DFT results

RPBE gives a single Cu adatom on Co(0001) with Pb in a quarter of its top layer (remark: the added element's arrangement is assumed) a nearest-neighbour distance to Co at the saddle point for the most facile hop of 2.34 Å, a Δz from the clean surface's topmost atom, at the saddle point of the hop with the lowest activation energy of 0.98 Å, a net Bader charge at the saddle point of the lowest-energy hopping path of 0.00 e and an unsigned Hirshfeld spin moment of the adatom in the transition state for the easiest hop of 0.04 Bohr magnetons.